Task: estimate the hybrid DFT (HSE06) result for Fe on Zr's site in PbZrO3 in Pbam (remark: a charge may not be stable; a further charge may be stable; this method missed its lab check).
Answer: lowest stable charge -4 e